1. wurtzite-type GaN with magnesium substituted on 6.25% and tungsten on 2.08% of the cation sites, stress-free, one quasi-random Ga44Mg3WN48 cell, lowest unconstrained path found for polarization reversal in 48 formula units: r²SCAN (remark: not checked against measurements) ferroelectric switching energy barrier 101.3 meV per formula unit